Q: What does B2GP-PLYP-D3(BJ)//ωB97X-D3(BJ) give for the gas-phase dissociative ionization e⁻ + SiF3(NMe2) → SiF2(NMe2)⁺ + F + 2 e⁻ (remark: not checked against measurements)?
A: The thermochemical threshold at 0 K is 13.96 eV.